Computed values

compound  space group  theory  remark  smallest vertical gap relative to the band gap Eg, both from DD-r2SCANH [eV]
BeGe₃O₇  Cmcm, no. 63  DD-r2SCANH with spin-orbit coupling  -  0.06
CaNiCo₂O₆  Cmcm, no. 63  DD-r2SCANH  -  0.05
Al₂W₃(PO₄)₂S₆  P321, no. 150  DD-r2SCANH with spin-orbit coupling  -  0.08
InGaAl₂N₄  P4̄m2, no. 115  DD-r2SCANH with spin-orbit coupling  -  0.00
KVMoO₆  Cm, no. 8  DD-r2SCANH with spin-orbit coupling  -  0.25
germanium(IV) sulfide (GeS₂)  Pmc2₁, no. 26  DD-r2SCANH with spin-orbit coupling  -  0.03
LaPaO₄  R3̄m, no. 166  DD-r2SCANH with spin-orbit coupling  -  0.21
RaPbF₆  P2₁/c, no. 14  DD-r2SCANH with spin-orbit coupling  -  0.00
CdIn₂GeN₄  Pc, no. 7  DD-r2SCANH with spin-orbit coupling  -  0.00
GeSi3  Pna21  DD-r2SCANH with spin-orbit coupling  -  0.04
AgPa₃N₄S₂  R3m, no. 160  DD-r2SCANH with spin-orbit coupling  -  0.17
TbInF₄  Cm, no. 8  DD-r2SCANH  4f levels left out  0.29
Al2TeSe4  I4/m  DD-r2SCANH with spin-orbit coupling  -  0.36
Al₅BO₅  P3, no. 143  DD-r2SCANH  -  0.23
PbSi2O6  P-31m  DD-r2SCANH with spin-orbit coupling  -  0.20
TiSnF₆  P1, no. 1  DD-r2SCANH with spin-orbit coupling  -  0.00